VNbO₄ (C2/m, monoclinic), (110) slab, 11.0 Å film
functional: vdW-DF
electron affinity: 4.49 eV

LaBiO₄ (C2/c, monoclinic), (001) slab, 6.2 Å film
functional: HSE06
electron affinity: 4.13 eV

ZrTeS4, neutral Zr-on-Te antisite in a sheet, 36-atom cell
functional: TM
electron affinity: 4.77 eV

InGa5TeSe5 (Cm), sheet, 2 layers
functional: r²SCAN+D3(BJ)
remark: doubtful
electron affinity: 3.81 eV

HgZnSeTe (Pmn2₁, orthorhombic), (100) slab, 8.5 Å film
functional: TM
electron affinity: 4.01 eV

Fr2MoOCl5 (I4mm), (100) surface, 3.6 Å film
functional: HSE06
electron affinity: 3.65 eV

Rb₂MnHgCl₆ (R3̄, rhombohedral), (112̄0) slab, 10.9 Å film
functional: r²SCAN+rVV10
remark: not the ground state
electron affinity: 4.17 eV

MnSbS₂Cl (Pnma, orthorhombic), (010) slab, 7.5 Å film
functional: sX-LDA
remark: not the ground state
electron affinity: 4.05 eV